hexagonal MnNi5 (#189); r2SCAN meta-GGA; bare Drude plasma energy 5.01 eV; minimum Drude plasma frequency over polarization directions 4.59 eV; −ε′/ε″ (633 nm) 0.49; solar-weighted absorptance of an optically thick sample 33 %; visible light transmittance of a 10 nm film 24 %; average interband ε₂ between 800 and 2500 nm 41
tetragonal La2ScZnO (#123); r2SCAN meta-GGA; bare Drude plasma energy 3.34 eV; minimum Drude plasma frequency over polarization directions 3.14 eV; energy of the lowest plasmon mode 12.19 eV; −ε′/ε″ (633 nm) 0.11; solar-weighted absorptance of an optically thick sample 42 %; visible light transmittance of a 10 nm film 24 %